Calculated properties

* GeBi2Te4 (No. 160), freestanding sheet, 1L: vdW-DF2 (remark: doubtful: it includes the strain energy of another functional's geometry) E_f -0.10 eV/atom
* ThTc2Si2 (No. 139), neutral antisite Si on the Tc sublattice, biaxially strained by +1.6% in the (001) plane (ordered-cell indices), supercell of 25 atoms, chemical potentials of the pure elements: r²SCAN defect formation energy 0.83 eV
* Al3PAs2 (No. 119), (100) slab, d_slab = 4.0 Å: GGA-PBEsol EA 3.82 eV
* ZnSe, neutral Se vacancy, calculated in a cell of 32 atoms: HSE06@PBE computed maximum bandgap in the neighbourhood of the Fermi energy 2.544 eV, computed ε(lowest unoccupied) − ε(highest occupied) 2.544 eV [measured: undoped ZnSe (F-43m): band gap 2.8 eV (bulk)]
* CsRbMnHgF6 (No. 216): r²SCAN largest local magnetic moment (spin contribution) 2.906 μ_B
* In2TeSe (R3m), sheet, 3 layers: HSE06 computed lowest direct band-gap energy E_dir 1.169 eV
* Ti3Ta3Ru4Cu2 (No. 164), (10-10) slab, d_slab = 3.8 Å: GGA-PBE mean density of states in a window of roughly ±0.2 eV centred on EF 0.964 states/eV per atom
* ordered Sn0.5Si0.5O2 (No. 65), (010) slab, d_slab = 6.5 Å: GGA-PBE ionisation energy 7.51 eV